r²SCAN+rVV10 predicts that the band of the antisymmetric Si-Cl stretch of Cl bonded to Si (2 modes per cell) at the reacting site after the step SiHCl3(g) → SiCl3* + H* (at two bonded surface atoms (bare Si and bare Si)) on otherwise H-passivated (110) surface of Si (1.3 nm² surface cell) (remark: the product may have lower forms) has an ω$_{harm}$ (intensity-weighted mean) of 559 cm^-1 and a harmonic frequency with H replaced by D of 559 cm^-1.

rev-vdW-DF2 gives the band of the O-H stretch of OH bonded to Si (one mode per cell) at the reacting site after the step O-H* + MoOCl4 → O-MoOCl3* + HCl on hydroxylated α-cristobalite SiO$_{2}$(101) (single silanols, 4.9 OH/nm²) (1.6 nm² surface cell) (remark: such values missed their lab check in r2SCAN+rVV10; the product may have lower forms) a harmonic frequency of 3677 cm^-1.